{"formula": "Y2MgGa2", "sg": "P4/mbm", "xc": "DFT (r2SCAN)", "visible light transmission (VLT) at 10 nm film thickness [%]": 30}